Computed values

[HSE06 (partly with r²SCAN force constants) + T-matrix and Boltzmann transport] zinc-blende GaAs [F-43m], H on As's site, charge -2, H relaxed off the site, like an interstitial beside a vacancy, no free-carrier scattering, 1e20 defects/cm³, 300 K, relaxation-time approximation (remark: the same calculation in r2SCAN missed its lab check on dopants that give free carriers; the defect's scattering is probably a little low; may not be converged in the phonon mesh; from a small supercell, whose images affect the defect strongly; rough, as an atom is too loosely held to be harmonic): 50% accumulation frequency of the lattice thermal conductivity = 2.5 THz, MFP below which phonons contribute 50% of the lattice thermal conductivity = 19 nm
[r²SCAN + T-matrix and Boltzmann transport] magnesium oxide (MgO) [#225], N in an interstitial position, defects of charge -1 at 1×10²⁰ cm⁻³, 300 K, single-mode relaxation time approximation, no scattering by free electrons or holes (remark: this method missed its lab check on dopants that give free carriers; the defect's scattering is probably a little low; rough, as an atom is too loosely held to be harmonic): 50% accumulation frequency of the lattice thermal conductivity = 6.6 THz, MFP below which phonons contribute 50% of the lattice thermal conductivity = 25 nm
[r²SCAN + T-matrix and Boltzmann transport] zinc blende aluminum arsenide, Zn at the Al position, defects of charge -1 at 1×10²⁰ cm⁻³, 300 K, single-mode relaxation time approximation, no scattering by free electrons or holes (remark: this method missed its lab check on dopants that give free carriers; the defect's scattering is probably a little low): 50% accumulation frequency of the lattice thermal conductivity = 1.8 THz, MFP below which phonons contribute 50% of the lattice thermal conductivity = 290 nm
[HSE06 (partly with r²SCAN force constants) + T-matrix and Boltzmann transport] zinc-blende InP [F-43m], interstitial Mg, charge +2, no free-carrier scattering, 1e20 defects/cm³, 300 K, relaxation-time approximation (remark: the same calculation in r2SCAN missed its lab check on dopants that give free carriers; the defect's scattering is probably a little low): 50% accumulation frequency of the lattice thermal conductivity = 1.2 THz, MFP below which phonons contribute 50% of the lattice thermal conductivity = 750 nm
[HSE06 (partly with r²SCAN force constants) + T-matrix and Boltzmann transport] carbon (C) [#227], substitutional Rh, defects of charge +1 at 1×10²⁰ cm⁻³, 300 K, single-mode relaxation time approximation, no scattering by free electrons or holes (remark: the same calculation in r2SCAN missed its lab check on dopants that give free carriers; from a small supercell, whose images affect the defect strongly): 50% accumulation frequency of the lattice thermal conductivity = 12 THz, MFP below which phonons contribute 50% of the lattice thermal conductivity = 180 nm
[HSE06 (partly with r²SCAN force constants) + T-matrix and Boltzmann transport] zinc blende boron phosphide [#216], Ni in an interstitial position, charge state 0, defect concentration 1×10²⁰ cm⁻³, T = 300 K, within the RTA (remark: the same calculation in r2SCAN missed its lab check): 50% accumulation frequency of the lattice thermal conductivity = 6.6 THz, MFP below which phonons contribute 50% of the lattice thermal conductivity = 160 nm
[HSE06 (partly with r²SCAN force constants) + T-matrix and Boltzmann transport] diamond cubic silicon, substitutional Rh, defects of charge +1 at 1×10²⁰ cm⁻³, 300 K, single-mode relaxation time approximation, no scattering by free electrons or holes (remark: the same calculation in r2SCAN missed its lab check on dopants that give free carriers; from a small supercell, whose images affect the defect strongly): 50% accumulation frequency of the lattice thermal conductivity = 1.5 THz, MFP below which phonons contribute 50% of the lattice thermal conductivity = 1100 nm
[r²SCAN + T-matrix and Boltzmann transport] wurtzite gallium nitride [#186], As at the N position, net charge +1, 1 unpaired e⁻, 1E20 defects/cc, temperature 300 K, relaxation-time approx., free-carrier scattering omitted (remark: this method missed its lab check on dopants that give free carriers; the defect's scattering is probably a little low; leaves out scattering by the defect's spin or reorientation; rough, as its electronic state depends on the k-points; sensitive to a small gap between the defect's levels): 50% accumulation frequency of the lattice thermal conductivity = 2.0 THz, MFP below which phonons contribute 50% of the lattice thermal conductivity = 630 nm
[r²SCAN + T-matrix and Boltzmann transport] zinc blende GeSi, P in an interstitial position, ordered host, 1×10²⁰ defects per cm³ in charge state +1, at 300 K, within the RTA, excluding free-carrier scattering (remark: this method missed its lab check on dopants that give free carriers; the real, disordered material conducts heat much less well; rough, as an atom is too loosely held to be harmonic): 50% accumulation frequency of the lattice thermal conductivity = 1.5 THz, MFP below which phonons contribute 50% of the lattice thermal conductivity = 1200 nm
[r²SCAN + T-matrix and Boltzmann transport] sapphire (aluminum oxide), Sn at the Al position, defects of charge -1 at 1×10²⁰ cm⁻³, 300 K, single-mode relaxation time approximation, no scattering by free electrons or holes (remark: this method missed its lab check on dopants that give free carriers; the defect's scattering is probably a little low; may not be converged in the phonon mesh): 50% accumulation frequency of the lattice thermal conductivity = 5.0 THz, MFP below which phonons contribute 50% of the lattice thermal conductivity = 36 nm
[r²SCAN + T-matrix and Boltzmann transport] β-silicon nitride, Ge at the Si position, defect charge -2, off-center Ge resembling an interstitial next to a vacancy, scattering by free carriers excluded, 1e20 defects per cm³, at 300 K within the RTA (remark: this method missed its lab check on dopants that give free carriers; the defect's scattering is probably a little low; may not be converged in the phonon mesh; this method makes the pure crystal's conductivity far too high): 50% accumulation frequency of the lattice thermal conductivity = 2.6 THz, MFP below which phonons contribute 50% of the lattice thermal conductivity = 470 nm
[r²SCAN + T-matrix and Boltzmann transport] β-silicon carbide, Bi at the C position, defects of charge +1 at 1×10²⁰ cm⁻³, 300 K, single-mode relaxation time approximation, no scattering by free electrons or holes (remark: this method missed its lab check on dopants that give free carriers; the defect's scattering is probably a little low): 50% accumulation frequency of the lattice thermal conductivity = 5.9 THz, MFP below which phonons contribute 50% of the lattice thermal conductivity = 110 nm
[r²SCAN + T-matrix and Boltzmann transport] bixbyite indium(III) oxide, Pt at the In position, indium site of S6 point symmetry, charge q = +1, scattering from mobile carriers omitted, [defect] = 1 × 10²⁶ m⁻³, temperature 300 K, relaxation-time approx. (remark: this method missed its lab check on dopants that give free carriers; the defect's scattering is probably a little low): 50% accumulation frequency of the lattice thermal conductivity = 1.5 THz, MFP below which phonons contribute 50% of the lattice thermal conductivity = 120 nm
[PBEsol (partly with r²SCAN force constants) + T-matrix and Boltzmann transport] w-aluminum nitride, Ni at the Al position, neutral charge state, spin moment 3 μB, defect density 1×10²⁰ cm⁻³, within the RTA at 300 K (remark: the same calculation in r2SCAN missed its lab check; leaves out scattering by the defect's spin or reorientation): 50% accumulation frequency of the lattice thermal conductivity = 3.3 THz, MFP below which phonons contribute 50% of the lattice thermal conductivity = 450 nm
[PBEsol (partly with r²SCAN force constants) + T-matrix and Boltzmann transport] cubic boron nitride, Zn at the B position, defects of charge -1 at 1×10²⁰ cm⁻³, 300 K, single-mode relaxation time approximation, no scattering by free electrons or holes (remark: the same calculation in r2SCAN missed its lab check on dopants that give free carriers; the defect's scattering is probably a little low): 50% accumulation frequency of the lattice thermal conductivity = 11 THz, MFP below which phonons contribute 50% of the lattice thermal conductivity = 92 nm
[PBEsol (partly with r²SCAN force constants) + T-matrix and Boltzmann transport] monoclinic zirconium dioxide, N at the O position, threefold-coordinated O site, -1 charge state, free-carrier scattering neglected, defect concentration 1×10²⁰ cm⁻³, T = 300 K, RTA (remark: the same calculation in r2SCAN missed its lab check on dopants that give free carriers; the defect's scattering is probably a little low; the host's anharmonic force constants fit less well than usual): 50% accumulation frequency of the lattice thermal conductivity = 2.8 THz, MFP below which phonons contribute 50% of the lattice thermal conductivity = 27 nm
[HSE06 (partly with r²SCAN force constants) + T-matrix and Boltzmann transport] m-hafnia, S at the O position, threefold O site, neutral, S relaxed off the site, 1e20 defects/cm³, 300 K, relaxation-time approximation (remark: the same calculation in r2SCAN missed its lab check; the host's anharmonic force constants fit less well than usual): 50% accumulation frequency of the lattice thermal conductivity = 2.1 THz, MFP below which phonons contribute 50% of the lattice thermal conductivity = 41 nm
[PBEsol (partly with r²SCAN force constants) + T-matrix and Boltzmann transport] zinc-blende GaP [F-43m], As on Ga's site, charge +2, no free-carrier scattering, 1e20 defects/cm³, 300 K, relaxation-time approximation (remark: the same calculation in r2SCAN missed its lab check on dopants that give free carriers; the defect's scattering is probably a little low): 50% accumulation frequency of the lattice thermal conductivity = 1.8 THz, MFP below which phonons contribute 50% of the lattice thermal conductivity = 730 nm
[HSE06 (partly with r²SCAN force constants) + T-matrix and Boltzmann transport] rutile tin dioxide [#136], Si at the Sn position, charge state 0, defect concentration 1×10²⁰ cm⁻³, T = 300 K, within the RTA (remark: the same calculation in r2SCAN missed its lab check): 50% accumulation frequency of the lattice thermal conductivity = 2.7 THz, MFP below which phonons contribute 50% of the lattice thermal conductivity = 88 nm
[HSE06 (partly with r²SCAN force constants) + T-matrix and Boltzmann transport] monoclinic gallium(III) oxide, H in an interstitial position, defects of charge +1 at 1×10²⁰ cm⁻³, 300 K, single-mode relaxation time approximation, no scattering by free electrons or holes (remark: the same calculation in r2SCAN missed its lab check on dopants that give free carriers; the defect's scattering is probably a little low): 50% accumulation frequency of the lattice thermal conductivity = 2.2 THz, MFP below which phonons contribute 50% of the lattice thermal conductivity = 77 nm
[HSE06 (partly with r²SCAN force constants) + T-matrix and Boltzmann transport] diamond-cubic Ge [Fd-3m], P on Ge's site, charge +1, no free-carrier scattering, 1e20 defects/cm³, 300 K, relaxation-time approximation (remark: the same calculation in r2SCAN missed its lab check on dopants that give free carriers): 50% accumulation frequency of the lattice thermal conductivity = 1.3 THz, MFP below which phonons contribute 50% of the lattice thermal conductivity = 540 nm
[r²SCAN + T-matrix and Boltzmann transport] AlSb [F-43m], Zn on Al's site, charge -1, no free-carrier scattering, 1e20 defects/cm³, 300 K, relaxation-time approximation (remark: this method missed its lab check on dopants that give free carriers; the defect's scattering is probably a little low): 50% accumulation frequency of the lattice thermal conductivity = 1.5 THz, MFP below which phonons contribute 50% of the lattice thermal conductivity = 280 nm
[r²SCAN + T-matrix and Boltzmann transport] ZnInGaO4 [R3m], Hf on Zn's site, ordered model, charge +2, no free-carrier scattering, 1e20 defects/cm³, 300 K, relaxation-time approximation (remark: this method missed its lab check on dopants that give free carriers; the defect's scattering is probably a little low; the real, disordered material conducts heat much less well): 50% accumulation frequency of the lattice thermal conductivity = 1.3 THz, MFP below which phonons contribute 50% of the lattice thermal conductivity = 240 nm
[PBEsol (partly with r²SCAN force constants) + T-matrix and Boltzmann transport] rutile GeO2 [P42/mnm], P on Ge's site, charge +1, no free-carrier scattering, 1e20 defects/cm³, 300 K, relaxation-time approximation (remark: the same calculation in r2SCAN missed its lab check on dopants that give free carriers; the defect's scattering is probably a little low): 50% accumulation frequency of the lattice thermal conductivity = 3.7 THz, MFP below which phonons contribute 50% of the lattice thermal conductivity = 61 nm
[PBEsol (partly with r²SCAN force constants) + T-matrix and Boltzmann transport] B3 aluminum phosphide, Sb at the Al position, defects of charge +2 at 1×10²⁰ cm⁻³, 300 K, single-mode relaxation time approximation, no scattering by free electrons or holes (remark: the same calculation in r2SCAN missed its lab check on dopants that give free carriers; the defect's scattering is probably a little low): 50% accumulation frequency of the lattice thermal conductivity = 2.7 THz, MFP below which phonons contribute 50% of the lattice thermal conductivity = 75 nm
[PBEsol (partly with r²SCAN force constants) + T-matrix and Boltzmann transport] wurtzite indium nitride, H at the N position, defects of charge +2 at 1×10²⁰ cm⁻³, 300 K, single-mode relaxation time approximation, no scattering by free electrons or holes (remark: the same calculation in r2SCAN missed its lab check on dopants that give free carriers; the defect's scattering is probably a little low; the host's gap nearly or wholly closes in this functional; rough, as an atom is too loosely held to be harmonic): 50% accumulation frequency of the lattice thermal conductivity = 1.8 THz, MFP below which phonons contribute 50% of the lattice thermal conductivity = 100 nm